First-principles data

Li3CaC2 (P-1) | r2SCAN | calculated VBM–CBM gap: 0.00 eV
Cu$_3$Ta$_2$Ti$_2$ (P6/mmm) | PBE | calculated density: 10.35 g/cm³ | E$_{compound}$ − E$_{competing}$ phases: 47 meV per atom | atomisation energy per atom: 5.39 eV/atom | DOS at E$_F$: 1.12 per eV per atom